We ran the study of a defect (r2SCAN+rVV10, against HSE06's band edges) on a nitrogen interstitial in Cd2HgTe3 (space group Cc) and found that its defect formation energy for a midgap Fermi level, minimized over the allowed atomic chemical potentials is 4.44 eV.
When the (332) surface of Ta4GaSi (space group P4/mcc) is calculated with DFT (r2SCAN), the γ_surf is 2.70 J/m^2.